tetragonal ScSnTe (001) surface in P4/nmm, 8.8 Å thick
functional: LDA
theoretical Eg: 0.00 eV

monoclinic SrCuNiF6 (100) surface in C2, 10.8 Å thick
functional: r2SCAN+rVV10
total magnetic moment per atom: 0.33 μ_B/atom

monoclinic Cd4HgS2Se3 in Cm, neutral selenium self-interstitial (Se_i), 30-atom supercell, elemental reference states
functional: r2SCAN
defect formation enthalpy ΔHf: 1.51 eV

orthorhombic CuSn2 in Pnma
functional: r2SCAN
electronic DOS in a window of about ±0.4 eV centered on the Fermi energy: 0.377 states/eV per atom

orthorhombic AgBiSF2 (100) surface in Cmcm, 3.8 Å thick
functional: HSE06
theoretical Eg: 4.22 eV

orthorhombic BaSbO2Cl (100) surface in Cmcm, 5.8 Å thick
functional: sX-LDA
ionization energy: 6.82 eV

CaFe2BiO6 in R3
functional: PBEsol+DMFT
largest lasting magnetic moment of any d shell in the paramagnetic regime: 4.226 μB
maximum instantaneous local moment of a d shell: 4.324 μB

cubic Ta3Mn in Pm-3n, neutral tantalum antisite on the manganese site (Ta_Mn), 32-atom supercell
functional: HSE06
electronic DOS in a window of about ±0.4 eV centered on the Fermi energy: 0.770 states/eV per atom

trigonal HfNi3Zn2 in P-3m1, indium replacing zinc (In_Zn) (next to 3 Hf, 8 Ni and 3 Zn), 1 out of 12
functional: HSE06
electronic DOS in a window of about ±0.4 eV centered on the Fermi energy: 0.431 states/eV per atom

orthorhombic Y7Pt2Se2 (010) surface in Imm2, 22.6 Å thick
functional: optB88-vdW
electronic DOS in a window of about ±0.2 eV centered on the Fermi energy: 0.945 states/eV per atom

La4RhGa3 in Pmm2
functional: mTASK
electronic DOS in a window of about ±0.4 eV centered on the Fermi energy: 0.680 states/eV per atom

Mg2Au3Ag3Hg in Cm
functional: PBEsol
formation energy per atom: -0.27 eV atom⁻¹

monoclinic NbMoGe4 in C2/m
functional: PET-MAD-S 1.6 (machine-learned potential)
formation energy per atom: -0.16 eV atom⁻¹

orthorhombic W2S3Se in Imm2
functional: DD-PBE0
theoretical widest DOS gap near the Fermi level EF: 1.268 eV
theoretical highest occupied to lowest unoccupied eigenvalue gap: 1.268 eV

tetragonal Ba2MgAu3Zn4 in P-4m2, silver replacing magnesium (Ag_Mg), 1 out of 4
functional: optB88-vdW
electronic DOS in a window of about ±0.4 eV centered on the Fermi energy: 0.490 states/eV per atom

orthorhombic In2SeS in Pmn2_1, 2D slab, 1 monolayer
functional: TASK
CBM depth below vacuum: 3.69 eV